Computed values

## WZnCa₂O₆ (space group I4/m, tetragonal)
HLE16 results
mean clamped-ion dielectric constant: 4.264
direction-averaged n(0): 2.065

## KLiSnS2 (space group C2/m)
r2SCAN+D3(BJ)-ATM results
mean clamped-ion dielectric constant: 4.294
direction-averaged n(0): 2.072

## RuAsP (space group Pmn2₁, orthorhombic)
DFT (PBEsol) results
remark: doubtful
mean clamped-ion dielectric constant: 21.10
direction-averaged n(0): 4.593

## Li₂NaN₉ (space group C2/m, monoclinic)
DFT (PBEsol) results
mean clamped-ion dielectric constant: 2.693
direction-averaged n(0): 1.641

## Cd₂Br₅Cl (space group C2, monoclinic)
DFT (PBEsol) results
mean clamped-ion dielectric constant: 3.621
direction-averaged n(0): 1.903

## Ge₄TeSeS₄ (space group P1, triclinic)
DFT (PBEsol) results
mean clamped-ion dielectric constant: 6.812
direction-averaged n(0): 2.610

## Pt₂RbSe₃ (space group R3̄m, rhombohedral)
r2SCAN+D3(BJ) results
remark: doubtful
mean clamped-ion dielectric constant: 8.690
direction-averaged n(0): 2.948

## Bi₄InTl₃Ba₄ (space group Cm, monoclinic)
DFT (PBEsol) results
remark: doubtful
mean clamped-ion dielectric constant: 16.77
direction-averaged n(0): 4.095

## GaIn₂Sc₃N₆ (space group P3m1, trigonal), +1.12% shear, axes [11̄00] and [0001]
DFT (PBEsol) results
remark: doubtful
mean clamped-ion dielectric constant: 6.889
direction-averaged n(0): 2.625

## ZnSe, at a pressure of 1 GPa
DFT (r2SCAN) results
mean clamped-ion dielectric constant: 6.390
direction-averaged n(0): 2.528
Δn (n_e − n_o): 0.000
experiment: ZnSe (F-43m) at ambient pressure: refractive index 2.4 (mean value); ZnSe (zincblende, F-43m) at ambient pressure: electronic permittivity 6.1

## CdLiCsTeSe (space group C222₁, orthorhombic)
SOGGA results
mean clamped-ion dielectric constant: 5.796
direction-averaged n(0): 2.408

## GaAl₃Mg₄As₄O₄ (space group P1, triclinic)
DFT (r2SCAN) results
mean clamped-ion dielectric constant: 6.586
direction-averaged n(0): 2.566